compound; symmetry; system; theory; remark; result
Au3La; Fm-3m; on the lattice of Mg3La; PBEsol+SOC; doubtful; density of states within about 0.2 eV of the Fermi level 0.320 states/eV per atom
RuSi2 (ruthenium silicide); #225; same cell size and shape as NiSi2; vdW-DF-cx; -; "density of states within about 0.2 eV of the Fermi level 0.632 states/eV per atom; mean Fermi velocity 6.311 10⁵ m/s"
TaWSe2Te2; #187; -; DFT (LDA); -; density of states within about 0.2 eV of the Fermi level 0.533 states/eV per atom
Hf2ZrTi2N5 (hafnium zirconium titanium nitride); #44; biaxially strained by +0.8% in the (100) plane; DFT-r2SCAN; -; "density of states within about 0.2 eV of the Fermi level 0.388 states/eV per atom; energy relative to the unstrained cell 2.369 meV/atom; mean in-plane stress, positive in tension 4.499 GPa"
Rb2Cu2Cl3Br3; #8; uniaxially strained by -1% along [100]; DFT-PBEsol; -; density of states within about 0.2 eV of the Fermi level 0.651 states/eV per atom
Zr2V3N5 (zirconium vanadium nitride); #166; -; DFT-PBE; -; "density of states within about 0.2 eV of the Fermi level 0.721 states/eV per atom; spin polarisation near the Fermi level 5.23 %"
B1-MoN; Fm-3m; -; DFT-PBE; -; "density of states within about 0.2 eV of the Fermi level 0.859 states/eV per atom; mean Fermi velocity 5.919 10⁵ m/s; energy relative to the NiAs type structure 384.4 meV/atom"
Cu3Au-type PtNi3; -; same cell size and shape as MnNi3; rSCAN; -; "density of states within about 0.2 eV of the Fermi level 1.203 states/eV per atom; spin polarisation near the Fermi level -75.51 %; largest spin moment on one atom 0.856 μB"